Q: What does r²SCAN+rVV10 on rescaled PBEsol geometries give for cleavage along a (0001) plane doped with Re at Co sites in Co (cobalt metal) (P6_3/mmc) (4.78 Re per nm² or 1 per 4 primitive cells of the plane, neutral cell, cut between atomic planes 1.98 Å apart) (remark: not checked against measurements)?
A: The change in work of separation per Re solute atom vs. the undoped crystal, without surface relaxation is 0.28 eV, the ideal cleavage strength (rigid separation, estimated at the opening where the PBEsol stress peaks) is 37.5 GPa and the relative change in cohesive strength vs. the pure crystal (estimated at the separation where the PBEsol traction peaks) is 1.8 %.

Task: estimate the DFT (r2SCAN) result for cleavage along a (111) plane doped with Re at Cu sites in Cu (copper) (Fm-3m) (4.52 Re per nm² or 1 per 4 primitive cells of the plane, neutral cell, cut between atomic planes 2.06 Å apart) (remark: not checked against measurements).
Answer: change in work of separation per Re solute atom vs. the undoped crystal, without surface relaxation 0.40 eV, ideal cleavage strength (rigid separation) 25.1 GPa and relative change in maximum cleavage stress compared with the pristine crystal 12.9 %